Calculated properties

With r2SCAN meta-GGA, we obtain for Ga-substituted AlN in the rocksalt structure (Ga cation-site fraction 8.33%) (σ = 0, single SQS configuration, Al44Ga4N48) (remark: the same calculation in r2SCAN+rVV10 missed its lab check) an energy relative to the wurtzite phase of 407.9 meV per formula unit. Calculations on layered hexagonal (held flat) GaN with Zn on 8.33% of the cation sites and O on 8.33% of the anion sites (stress-free, one quasi-random Ga44Zn4N44O4 cell) with r²SCAN+rVV10 (remark: not checked against measurements) yield an energy relative to the wurtzite phase of 441.3 meV per formula unit.